r2SCAN predicts that orthorhombic Na3SbS4 (Cmc21, orthorhombic) has a magnetization M of 0.00 μB/atom. PBE predicts that YSi2 (P6/mmm) has a magnetization M of 0.00 μB/atom. r2SCAN gives orthorhombic TmPdGa2 (Cmcm, orthorhombic) (remark: 4f moments left out) a magnetization M of 0.00 μB/atom. r2SCAN gives triclinic KTeO2F (P1, triclinic) a magnetization M of 0.00 μB/atom. r2SCAN+rVV10 gives ThIF3 (Pnma) a magnetization M of 0.00 μB/atom. r2SCAN predicts that orthorhombic LaNiSn2 (Cmcm, orthorhombic) has a magnetization M of 0.00 μB/atom. r2SCAN gives hexagonal BaCu2 (P6/mmm, hexagonal) a magnetization M of 0.00 μB/atom. r2SCAN+rVV10 gives BaLuSb (I4/mmm) a magnetization M of 0.29 μB/atom. PBE gives orthorhombic CsSr4Ge5 (Cmcm, orthorhombic) a magnetization M of 0.00 μB/atom. r2SCAN+rVV10 gives orthorhombic CsBe2AlS4 (Ima2, orthorhombic) a magnetization M of 0.00 μB/atom. r2SCAN predicts that matlockite (PbClF) (P4/nmm, tetragonal) has a magnetization M of 0.00 μB/atom. r2SCAN gives tetragonal ThPt2Si2 (P4/nmm, tetragonal) a magnetization M of 0.00 μB/atom. r2SCAN predicts that orthorhombic KMoO2(PO4) (Fddd, orthorhombic) has a magnetization M of 0.00 μB/atom. r2SCAN predicts that tetragonal NaPa4 (P4/nmm, tetragonal) has a magnetization M of 0.00 μB/atom. r2SCAN predicts that orthorhombic LaPtGe (Pmmn, orthorhombic) has a magnetization M of 0.00 μB/atom. r2SCAN predicts that orthorhombic MoFeP (Pnma, orthorhombic) (remark: the magnetic order is undecided) has a magnetization M of 0.00 μB/atom. r2SCAN+rVV10 predicts that monoclinic Li2SnS3 (C2/m, monoclinic) has a magnetization M of 0.00 μB/atom. rev-vdW-DF2 gives orthorhombic Tl2CuPS4 (C222, orthorhombic) a magnetization M of 0.00 μB/atom. r2SCAN gives double perovskite Nd2MgTiO6 (remark: 4f moments left out) a magnetization M of 0.00 μB/atom. r2SCAN predicts that monoclinic SrAl2S4 (P21, monoclinic) has a magnetization M of 0.00 μB/atom. r2SCAN+rVV10 predicts that Ca3SiO (Pnma) has a magnetization M of 0.00 μB/atom. r2SCAN+rVV10 predicts that tetragonal CaSnAs2 (I4/mcm, tetragonal) has a magnetization M of 0.00 μB/atom. r2SCAN+rVV10 predicts that tetragonal CaGaN (P4/nmm, tetragonal) has a magnetization M of 0.00 μB/atom. r2SCAN+rVV10 predicts that orthorhombic RbAuS (Cmcm, orthorhombic) has a magnetization M of 0.00 μB/atom. r2SCAN+rVV10 gives rhombohedral RbScS2 (R-3m, rhombohedral) a magnetization M of 0.00 μB/atom. r2SCAN predicts that orthorhombic Ag3AsS4 (Pmn21, orthorhombic) has a magnetization M of 0.00 μB/atom. r2SCAN predicts that NdPt2Si2 (P4/nmm) (remark: 4f moments left out) has a magnetization M of 0.00 μB/atom. r2SCAN+rVV10 predicts that Ca3La8N9H2 (P-1) has a magnetization M of 0.00 μB/atom. PBE predicts that orthorhombic PaRu (Cmcm, orthorhombic) has a magnetization M of 0.00 μB/atom. r2SCAN gives triclinic Rb3K5Nb8N16 (P-1, triclinic) a magnetization M of 0.00 μB/atom. r2SCAN+rVV10 predicts that orthorhombic Cs2SeS (Imm2, orthorhombic) has a magnetization M of 0.00 μB/atom. r2SCAN predicts that orthorhombic BaLa3Ga5Si (Amm2, orthorhombic) has a magnetization M of 0.00 μB/atom.